Computed values

Calculations on As2BaSi (space group No. 122) with r2SCAN+rVV10 and r2SCAN (remark: signs depend on the cell's orientation) yield a d14 of 5.4 pC/N and a d36 of 19.1 pC/N. Calculations on H2O2Zn (space group No. 19) with r²SCAN (remark: signs depend on the cell's orientation) yield a d14 of 0.4 pC/N, a d25 of 0.2 pC/N and a d36 of 6.5 pC/N. With r2SCAN+rVV10 and r2SCAN, we obtain for Au3NbTe4 (space group P-43m) (remark: signs depend on the cell's orientation) a d14 of -9.4 pC/N. Calculations on CaNbSi2O7 (space group C2) with r2SCAN and HSE06 (remark: signs depend on the cell's orientation) yield a d14 of 3.0 pC/N, a d16 of 3.4 pC/N, a d21 of 0.1 pC/N, a d22 of -1.4 pC/N, a d23 of -0.3 pC/N and a d25 of 2.2 pC/N. With r²SCAN, we obtain for Cu3GaAl2Se6 (space group C2) (remark: signs depend on the cell's orientation) a d14 of 0.5 pC/N, a d16 of -0.7 pC/N, a d21 of -0.1 pC/N, a d22 of 0.0 pC/N, a d23 of 0.1 pC/N and a d25 of 0.5 pC/N. Calculations on CaZn3F8 (space group Cm) with r²SCAN (remark: signs depend on the cell's orientation) yield a d31 of 2.3 pC/N, a d32 of -2.6 pC/N, a d33 of 5.8 pC/N and a d35 of -10.5 pC/N. With PBEsol+U, we obtain for CaRuO3 (space group P6322) (remark: signs depend on the cell's orientation) a d14 of 1.3 pC/N, a d25 of 0.8 pC/N and a d36 of -3.2 pC/N. With r²SCAN, we obtain for O5SiTiZn (space group No. 9) (remark: signs depend on the cell's orientation) a d11 of -8.1 pC/N, a d12 of -0.5 pC/N, a d13 of 7.0 pC/N, a d15 of -13.1 pC/N, a d24 of -0.5 pC/N and a d26 of -1.0 pC/N. With r2SCAN+rVV10 and r2SCAN, we obtain for Ba4SnTe5 (space group I4) (remark: signs depend on the cell's orientation) a d14 of 7.8 pC/N, a d15 of -13.9 pC/N, a d31 of -0.7 pC/N and a d33 of -1.8 pC/N. Calculations on BaSrMgSi2O7 (space group P21) with r²SCAN (remark: signs depend on the cell's orientation) yield a d14 of -2.8 pC/N, a d16 of -1.5 pC/N, a d21 of -1.2 pC/N, a d22 of -1.1 pC/N, a d23 of 0.9 pC/N and a d25 of 1.1 pC/N. Calculations on GeIn2MgO6 (space group No. 146) with r²SCAN (remark: signs depend on the cell's orientation) yield a d11 of -1.2 pC/N, a d14 of 1.4 pC/N, a d15 of -3.3 pC/N, a d22 of -0.2 pC/N, a d31 of 0.0 pC/N and a d33 of -7.3 pC/N. With r²SCAN, we obtain for InO14P4Sb (space group No. 33) (remark: signs depend on the cell's orientation) a d15 of -0.2 pC/N, a d24 of 0.3 pC/N, a d31 of -0.1 pC/N, a d32 of 0.3 pC/N and a d33 of 0.5 pC/N. Calculations on NaNbS6 (space group No. 9) with r²SCAN (remark: signs depend on the cell's orientation) yield a d31 of 14.0 pC/N, a d32 of -7.2 pC/N, a d33 of -2.3 pC/N and a d35 of -5.1 pC/N. With r²SCAN, we obtain for CaO6PtTe (space group No. 149) (remark: signs depend on the cell's orientation) a d14 of -1.4 pC/N and a d22 of -1.8 pC/N. With r²SCAN, we obtain for AsP3Sn2Zn2 (space group No. 5) (remark: signs depend on the cell's orientation) a d14 of 0.3 pC/N, a d16 of -0.7 pC/N, a d21 of -0.5 pC/N, a d22 of 0.1 pC/N, a d23 of 0.0 pC/N and a d25 of 0.8 pC/N. Calculations on AgCd2GaS4 (space group I-42m) with r²SCAN (remark: signs depend on the cell's orientation) yield a d14 of -12.8 pC/N and a d36 of -7.3 pC/N.